DFT results

[PBEsol] OsTlO3(11-20) slab (space group R-3, rhombohedral), 10.9-Å-thick slab: conduction band minimum below the vacuum level = 4.18 eV